DFT results

compound, space group, system, functional, remark, result
GaInS2, "C2/c, #15", -, PBEsol, -, bulk modulus B_0 23 GPa
InMn4Nb, "F-43m, #216", "Ge_In defect, substituted fraction x = 1/4", r2SCAN, -, density of electronic states g(E) within roughly 0.4 eV on either side of the Fermi level 0.942 states/eV per atom; spin polarisation near the Fermi level -8.42 %; total spin moment per cell 31.57 μB; max. atomic spin moment m_s 3.039 μB
FeLiO3, "P1, #1", "V_Li^{0} defect (site 2 of 2), 30 atoms per supercell, pure elements as reference", r²SCAN+rVV10, not the ground state; doubtful: it includes the strain energy of another functional's geometry, formation enthalpy 4.9 eV
RuNi5, Pmmn, "(001) surface, 10.0 Å film", PBEsol, -, E_surf 2.9 J m-2
NbZrSb, "I4/mmm, #139", "Zr_Nb^{0} defect, calculated in a cell of 30 atoms", MGGAC, -, density of electronic states g(E) within roughly 0.4 eV on either side of the Fermi level 0.492 states/eV per atom
Ac2S2Te, "P-3m1, #164", -, r²SCAN+D4, -, reciprocal of the direction-averaged inverse hole effective mass 0.549 m0
WSnAl2O8, "Cm, #8", "Bi_Sn defect, substituted fraction x = 1/4", r2SCAN, -, theoretical largest E_g near the Fermi energy 1.098 eV; theoretical gap between the highest occupied and lowest unoccupied levels 0.506 eV
SnNbS2Se2, "C2/m, #12", "atomically thin sheet, 1 layer thick", HSE06+D3(BJ), -, density of electronic states g(E) within roughly 0.2 eV on either side of the Fermi level 0.249 states/eV per atom
La3Zn2Al, P4/mmm, "(110) surface, 10.4 Å film", HSE06, -, workfunction 2.9 eV
YIrPtSi2, P4/nmm, "(100) surface, 8.2 Å film", optB88-vdW, -, density of electronic states g(E) within roughly 0.2 eV on either side of the Fermi level 0.531 states/eV per atom
RuRh2Co, P4/mmm, -, HSE06, doubtful: it includes the strain energy of another functional's geometry, formation energy per atom -0.1 eV per atom
PdZrSc2, "P4/mmm, #123", "Pd_Zr^{0} defect, calculated in a cell of 32 atoms", PBEsol, -, density of electronic states g(E) within roughly 0.4 eV on either side of the Fermi level 1.020 states/eV per atom